Within DFT (r2SCAN), the (001) Hf2Pt3 surface (I4/mmm) (top layer Pt, then Hf) is found to have a surface energy of 2.15 J/m².

Within r2SCAN+U, the (100) Ba5Co5O14 surface (C2) (top layer Ba2CoO2, then O) is found to have a surface energy of 0.79 J/m².

the (101) Cr3Si4 surface (I4/mmm) (top layer Si, then Cr, Si, Cr, Si and Cr) was studied in DFT (r2SCAN), where its surface energy equals 2.65 J/m².

the (110) ordered Hg0.5Zn0.5S surface (Pmc21) (top layer HgZnS2, then HgZnS2) was studied in DFT (r2SCAN), where its surface energy equals 0.32 J/m².

the (001) Cu4HfTe4 surface (I-42m) (top layer Cu, then 2 Te) was studied in r2SCAN+rVV10, where its surface energy equals 0.60 J/m².

Within DFT (r2SCAN), the (100) surface of Sm3Ru (Pnma) (ending in 2 Sm over Ru) is found to have a surface energy of 1.05 J/m².

Within DFT (r2SCAN), the (103) SrZn2Ge2 surface (I4/mmm) (top layer Zn, then Ge) is found to have a surface energy of 0.57 J/m².

Within r2SCAN+rVV10, the (101) BaLaCuTe3 surface (Pnma) (top layer Cu, then Te and Te) is found to have a surface energy of 0.52 J/m².

Within DFT (r2SCAN), the (100) Y3ZnAl2 surface (P4/mmm) (top layer a half layer of ZnAl2, then 3 Y) is found to have a surface energy of 1.42 J/m².

Within r2SCAN+U, the (10-14) AgV(SO4)2 surface (R-3) (top layer O, then O and O) is found to have a surface energy of 0.45 J/m².

Within DFT (r2SCAN), the (101) surface of LaMnSbO (P4/nmm) (ending in Sb over MnO) is found to have a surface energy of 0.89 J/m².

Within r2SCAN+rVV10, the (100) surface of Ba2SnSbSe5 (Cmc21) (ending in half a plane of Ba2SnSbSe5 over Ba2SnSbSe5) is found to have a surface energy of 0.51 J/m².

Within DFT (r2SCAN), the (100) eulytite-type Bi4Ge3O12 surface (top layer a half layer of Ge, then 2 O) is found to have a surface energy of 1.01 J/m².

The (201) surface of Sr3GaP3 (Cmce) (ending in Sr over P, Sr, P, Ga, Sr, P and Sr) was studied in r2SCAN+rVV10, where its surface energy equals 0.88 J/m².

Within DFT (r2SCAN), the (21-31) Y6ZrO12 surface (R-3) (top layer 3 O, then O) is found to have a surface energy of 0.91 J/m².

Within DFT (r2SCAN), the (100) CaFe2O4-type SrY2O4 surface (top layer a half layer of Sr, then O, O, Y2O, O, O, Y2O, O, O, 2 Sr and O) is found to have a surface energy of 1.17 J/m².